homogeneous gas-phase protolytic reaction between SiH₂FI and HF producing SiH₂F₂ and HI
functional: transition-state theory with Eckart tunneling on r2SCAN-D4//ωB97X-D3(BJ)
remark: the same calculation in ωB97M-V missed its lab check on rates
common logarithm of the high-pressure limiting rate coefficient in cm³ molecule⁻¹ s⁻¹ at 100 °C: -23.5
common logarithm of the high-pressure limiting rate coefficient in cm³ molecule⁻¹ s⁻¹ at 200 °C: -21.3
common logarithm of the high-pressure limiting rate coefficient in cm³ molecule⁻¹ s⁻¹ at 300 °C: -19.8
common logarithm of the high-pressure limiting rate coefficient in cm³ molecule⁻¹ s⁻¹ at 400 °C: -18.7